DFT results

1. Y<sub>3</sub>PdAl<sub>3</sub>Ge<sub>2</sub> (space group P-62m): r²SCAN 4d-projected electron count per Y site in the occupied bands 2.2, normalized first moment of the occupied Y 4d projected density of states about E<sub>F</sub> -2.67 eV, 4d-projected electron count per Pd site in the occupied bands 9.2, normalized first moment of the occupied Pd 4d projected density of states about E<sub>F</sub> -4.24 eV, 3p-projected electron count per Al site in the occupied bands 2.2, normalized first moment of the occupied Al 3p projected density of states about E<sub>F</sub> -3.51 eV
2. Sc<sub>8</sub>CP<sub>3</sub>S<sub>3</sub> (space group R-3m): r²SCAN 3d-projected electron count per Sc site in the occupied bands 1.9, normalized first moment of the occupied Sc 3d projected density of states about E<sub>F</sub> -3.02 eV, 2p-projected electron count per C site in the occupied bands 3.5, normalized first moment of the occupied C 2p projected density of states about E<sub>F</sub> -2.57 eV, 3p-projected electron count per P site in the occupied bands 4.1, normalized first moment of the occupied P 3p projected density of states about E<sub>F</sub> -3.38 eV
3. Zr<sub>2</sub>TaCu<sub>6</sub> (space group P6/mmm): r²SCAN 4d-projected electron count per Zr site in the occupied bands 3.4, normalized first moment of the occupied Zr 4d projected density of states about E<sub>F</sub> -2.14 eV, 5d-projected electron count per Ta site in the occupied bands 4.3, normalized first moment of the occupied Ta 5d projected density of states about E<sub>F</sub> -2.41 eV, 3d-projected electron count per Cu site in the occupied bands 9.7, normalized first moment of the occupied Cu 3d projected density of states about E<sub>F</sub> -3.27 eV
4. La<sub>4</sub>YN<sub>5</sub> (space group I4): r²SCAN 5d-projected electron count per La site in the occupied bands 1.6, occupied La 5d band center relative to the valence band maximum -1.69 eV, 4f-projected electron count per La site in the occupied bands 0.2, occupied La 4f band center relative to the valence band maximum -1.14 eV, 4d-projected electron count per Y site in the occupied bands 1.5, occupied Y 4d band center relative to the valence band maximum -1.58 eV
5. K2TlRhF6 (space group Fm-3m): r²SCAN 3p-projected electron count per K site in the occupied bands 6.0, occupied K 3p band center relative to the valence band maximum -13.32 eV, 6s-projected electron count per Tl site in the occupied bands 1.8, occupied Tl 6s band center relative to the valence band maximum -2.77 eV, 6p-projected electron count per Tl site in the occupied bands 0.4, occupied Tl 6p band center relative to the valence band maximum -4.92 eV
6. ScRuCuGa (space group F-43m): r²SCAN 3d-projected electron count per Sc site in the occupied bands 1.9, normalized first moment of the occupied Sc 3d projected density of states about E<sub>F</sub> -2.46 eV, 4d-projected electron count per Ru site in the occupied bands 7.6, normalized first moment of the occupied Ru 4d projected density of states about E<sub>F</sub> -2.05 eV, 3d-projected electron count per Cu site in the occupied bands 9.7, normalized first moment of the occupied Cu 3d projected density of states about E<sub>F</sub> -3.67 eV
7. Sr<sub>6</sub>Ta<sub>2</sub>O<sub>11</sub> (space group P1): r²SCAN 5d-projected electron count per Ta site in the occupied bands 2.4, occupied Ta 5d band center relative to the valence band maximum -3.13 eV, 2p-projected electron count per O site in the occupied bands 5.2, occupied O 2p band center relative to the valence band maximum -1.68 eV
8. SnOF<sub>2</sub> (space group P2<sub>1</sub>): r²SCAN 5s-projected electron count per Sn site in the occupied bands 0.6, occupied Sn 5s band center relative to the valence band maximum -6.81 eV, 5p-projected electron count per Sn site in the occupied bands 0.8, occupied Sn 5p band center relative to the valence band maximum -4.21 eV, 2p-projected electron count per O site in the occupied bands 5.0, occupied O 2p band center relative to the valence band maximum -1.64 eV
9. GaLa3OS5 (space group Pnma, #62): r²SCAN 5d-projected electron count per La site in the occupied bands 1.5, occupied La 5d band center relative to the valence band maximum -2.65 eV, 4f-projected electron count per La site in the occupied bands 0.2, occupied La 4f band center relative to the valence band maximum -1.68 eV, 4s-projected electron count per Ga site in the occupied bands 0.9, occupied Ga 4s band center relative to the valence band maximum -7.84 eV
10. C<sub>26</sub>H<sub>26</sub>Br<sub>2</sub>CuN<sub>6</sub>O<sub>2</sub>S<sub>2</sub> (space group P-1): r2SCAN+rVV10 4p-projected electron count per Br site in the occupied bands 5.7, occupied Br 4p band center relative to the valence band maximum -1.22 eV
11. La(CO3)(OH) (space group P212121): r²SCAN 2p-projected electron count per C site in the occupied bands 1.4, occupied C 2p band center relative to the valence band maximum -5.67 eV, 2p-projected electron count per O site in the occupied bands 4.7, occupied O 2p band center relative to the valence band maximum -2.45 eV
12. La3Co2In4 (space group P-6): r²SCAN 5d-projected electron count per La site in the occupied bands 2.3, normalized first moment of the occupied La 5d projected density of states about E<sub>F</sub> -1.97 eV, 4f-projected electron count per La site in the occupied bands 0.2, normalized first moment of the occupied La 4f projected density of states about E<sub>F</sub> -1.24 eV, 3d-projected electron count per Co site in the occupied bands 7.8, normalized first moment of the occupied Co 3d projected density of states about E<sub>F</sub> -1.99 eV